Calculated properties

r²SCAN+rVV10 predicts that the band of the O-H stretch of weakly hydrogen-bonded OH bonded to Si (3 modes per cell) at the reacting site after the step O-H* + HfCl4 → O-HfCl3* + HCl on amorphous SiO2 slab bearing 4.1 OH per square nanometer of surface (lateral cell size 1.5 nm²) (remark: such values missed their lab check in r2SCAN+rVV10; one small patch, and a learned potential made the glass; the product may have lower forms) has a harmonic frequency ω of the band's lowest-frequency mode of 3721 cm-1, a harmonic vibrational frequency of the band's highest mode of 3763 cm-1, a harmonic frequency ω seen with the IR field perpendicular to the surface plane of 3734 cm-1 and a harmonic frequency for in-plane polarization of 3739 cm-1. r²SCAN+rVV10 gives the band of the antisymmetric Ge-H stretch of GeH3 bonded to Ge (2 modes per cell) at the reacting site after the step GeH4(g) → GeH3* + H* (at the two atoms of one dimer (bare Si and bare Ge)) on Si(001)-(2×1) surface terminated with hydrogen except at the reaction site (lateral cell size 2.4 nm²) (remark: the product may have lower forms) a harmonic frequency ω of the band's lowest-frequency mode of 2138 cm-1 and a harmonic vibrational frequency of the band's highest mode of 2144 cm-1. r²SCAN+rVV10 gives the band of the rock of NH2 bonded to Si (4 modes per cell) at the reacting site before the step N-H* + SiMe3(NMe2) → N-SiMe2(NMe2)* + CH4 on (0001)-oriented β-Si3N4 with 6.0 NH2 and 6.0 NH surface species per nm² (lateral cell size 1.5 nm²) (remark: such values missed their lab check in r2SCAN+rVV10) a harmonic frequency ω of the band's lowest-frequency mode of 854 cm-1, a harmonic vibrational frequency of the band's highest mode of 895 cm-1, a harmonic frequency ω seen with the IR field perpendicular to the surface plane of 881 cm-1 and a harmonic frequency for in-plane polarization of 872 cm-1.